Simulation summary

BaSr₂V₂O₈ (space group R3̄m) by DFT (r2SCAN) => density-of-states mass of conduction electrons 5.4 m₀, effective density of states in the conduction band at 300 K 3.2e+20 per cm³, energy separation to the next conduction band 0.21 eV, hole effective mass mp* 4.0 m₀, density-of-states mass md* for holes 8.5 m₀, Nv at 300 K 6.3e+20 per cm³
Sb₂Te₅ (space group C2/m) by r2SCAN+rVV10 => density-of-states mass of conduction electrons 0.38 m₀, effective density of states in the conduction band at 300 K 5.8e+18 per cm³, energy separation to the next conduction band 0.71 eV, hole effective mass mp* 0.36 m₀, density-of-states mass md* for holes 0.72 m₀, Nv at 300 K 1.5e+19 per cm³
Fe2B2O5 (space group P-1) by r2SCAN+U => density-of-states mass of conduction electrons 1.2 m₀, effective density of states in the conduction band at 300 K 3.4e+19 per cm³, separation between the lowest conduction band and the next one of the same spin 0.17 eV, hole effective mass mp* 14 m₀, density-of-states mass md* for holes 15 m₀, Nv at 300 K 1.5e+21 per cm³
antimonyl chloride (space group C2/m) by r2SCAN+rVV10 => density-of-states mass of conduction electrons 2.5 m₀, effective density of states in the conduction band at 300 K 9.8e+19 per cm³, energy separation to the next conduction band 0.49 eV, hole effective mass mp* 1.2 m₀, density-of-states mass md* for holes 2.3 m₀, Nv at 300 K 8.5e+19 per cm³
NiMn2V3(PO4)6 (space group R3) by r2SCAN+U => density-of-states mass of conduction electrons 20 m₀, effective density of states in the conduction band at 300 K 2.2e+21 per cm³, separation between the lowest conduction band and the next one of the same spin 0.00 eV, E_CBM(opposite spin) − E_CBM 0.00 eV, density-of-states mass md* for holes 15 m₀, Nv at 300 K 1.4e+21 per cm³
MgGe₄V₈O₁₆F₈ (space group P1) by r2SCAN+U => density-of-states mass of conduction electrons 16 m₀, effective density of states in the conduction band at 300 K 1.5e+21 per cm³, separation between the lowest conduction band and the next one of the same spin 0.25 eV, density-of-states mass md* for holes 12 m₀, Nv at 300 K 1e+21 per cm³, spacing between the uppermost valence band and the next one of like spin 0.11 eV
ScWF₆ (space group R3̄) by r2SCAN+U => density-of-states mass of conduction electrons 25 m₀, effective density of states in the conduction band at 300 K 3e+21 per cm³, separation between the lowest conduction band and the next one of the same spin 0.00 eV, density-of-states mass md* for holes 34 m₀, Nv at 300 K 5.1e+21 per cm³, spacing between the uppermost valence band and the next one of like spin 0.05 eV
Cs₂LiCo(CN)₆ (space group Fm3̄m) by DFT (r2SCAN) => density-of-states mass of conduction electrons 23 m₀, effective density of states in the conduction band at 300 K 2.8e+21 per cm³, energy separation to the next conduction band 0.00 eV, hole effective mass mp* 5.2 m₀, density-of-states mass md* for holes 17 m₀, Nv at 300 K 1.7e+21 per cm³